First-principles data

Ti4Sb3 (I-43d) / r2SCAN / net magnetic moment: 0.00 μB per atom
CuMo17N36 (R3m) / r2SCAN / bulk modulus: 329 GPa
ordered CdSe0.2S0.8 (R3m), Li replacing Cd (Li_Cd) / a hydrogen-like model (on r2SCAN+rVV10's band mass) (remark: a hydrogen-like estimate) / defect's acceptor level, above the valence-band top: 0.14 eV / defect's deepest level, from the nearer band edge: 0.14 eV
Tb3PSe2 (Immm) / r2SCAN / formation energy: -2.07 eV per atom
Hf3Mn8Al (P3m1) / r2SCAN / volume: 15.2 Å³ per atom
MoPt2-type VPt2 / r2SCAN / density: 16.78 g/cm³ / energy above competing phases: -40 meV/atom / states at Fermi level: 0.54 per eV per atom
BaTl8 (I4/mmm) / r2SCAN+rVV10 / formation energy: -0.11 eV per atom
trimagnesium diborate (Pnnm), neutral vacancy on the B sublattice (V_B), B-rich / r2SCAN / formation energy: 9.75 eV
Ta3Al(010) (Cmcm) / r2SCAN+rVV10 / surface energy: 2.63 J/m²
MgSb4O8(001) (P-1) / r2SCAN (remark: perhaps lowered by a distortion) / surface energy: 0.12 J/m²
Rb2Ag2SnSe4 (C222) / r2SCAN+rVV10 / formation energy: -0.70 eV per atom
CoV2Se4 (C2/m) / r2SCAN / bulk modulus: 71 GPa
CdAl4Sb4S (R3m), neutral vacancy on the S sublattice (V_S) / r2SCAN+rVV10 / change of the net moment by a vacancy: 0.00 μB
lithium strontium hexafluoroaluminate (LiSAF) / an estimate of Ce³⁺'s light (r2SCAN+U ΔSCF and a learned potential's force constants) / estimated Stokes shift of Ce³⁺: 0.18 eV / estimated width of each of Ce³⁺'s two emission bands at 300 K: 171 meV
Li3Ti2V3O10 (C2/m) / r2SCAN+U / largest atomic moment: 1.51 μB / magnetisation: 0.00 T / lead of parallel spins over the best other order: -14 meV per magnetic atom
ZnAlAsSe (R3m) / HSE06+D3 / volume: 22.1 Å³ per atom